Simulation summary

Calculations on Zr3TiNb2Sb2 in I4mm with GGA-PBEsol yield a bulk modulus B of 131 GPa.